Computed values

Task: estimate the r2SCAN meta-GGA result for cubic YMnCo4 (F-43m).
Answer: ħω_p 4.14 eV, RMS Fermi velocity 2.82 ×10⁵ m/s, product of electrical resistivity ρ and carrier mean free path λ 10.0 ×10⁻¹⁶ Ω m² and transport spin polarisation 24 %

Task: estimate the r2SCAN meta-GGA result for RuB (Immm).
Answer: number of electrons in occupied 4d states per Ru atom 7.1, ruthenium 4d band centre (filled states only, Fermi level at zero) -3.61 eV, number of electrons in occupied 2p states per B atom 2.3 and boron 2p band centre (filled states only, Fermi level at zero) -5.14 eV

Task: estimate the r2SCAN meta-GGA result for BaTa2N4 (Cc).
Answer: calculated minimum direct band gap with spin-orbit coupling 3.01 eV

Task: estimate the HSE06 hybrid DFT result for Cs2NaMnF6 (C2/m).
Answer: calculated E_g 3.5 eV

Q: What does r2SCAN meta-GGA give for orthorhombic NbMoRhPt (Pmmm)?
A: The ħω_p is 6.50 eV, the RMS Fermi velocity is 7.28 ×10⁵ m/s, the product of electrical resistivity ρ and carrier mean free path λ is 8.84 ×10⁻¹⁶ Ω m², the lowest plasma frequency ω_p is 6.39 eV, the max. plasma freq. is 6.56 eV and the ρλ product along the best axis is 8.50 ×10⁻¹⁶ Ω m².

Task: estimate the r2SCAN meta-GGA result for tetragonal LiOsWO6 (P4_2nm).
Answer: total magnetic moment per atom 0.0 μB/atom

Task: estimate the r²SCAN+rVV10 result for hexagonal ZnIn2S4 (P-3m1).
Answer: Pugh's ratio B/G 2.39, v_l 3.75 km s⁻¹, shear sound velocity 1.94 km s⁻¹, Debye sound velocity v_D 2.17 km s⁻¹, Debye temp. 227 K and minimum lattice contribution to the thermal conductivity 0.52 W/(m·K)

Q: What does r²SCAN+U give for ZnMnSnO4 (P4122)?
A: The number of electrons in occupied 5p states per Sn atom is 0.9, the DOS-weighted average of E − E_VBM over occupied Sn 5p states is -4.68 eV, the number of electrons in occupied 2p states per O atom is 5.2 and the DOS-weighted average of E − E_VBM over occupied O 2p states is -3.24 eV.